Q: What does r²SCAN give for the Mo-Al compound Mo3Al (Pm-3n) (Cr3Si prototype, fully relaxed shear in the (001)[010] slip system)?
A: The small-strain shear modulus is 112 GPa.